DFT results

DFT-PBE gives the Fe-Co compound Fe₅Co₂ (#69) (+2.4% (001) biaxial strain) a longest distance from Fe to its first shell of neighbours of 2.523 Å and a strain normal to the (001) plane of -1.813 %.
r²SCAN+rVV10 predicts that WSbI (#187) has a theoretical band gap of 0.00 eV.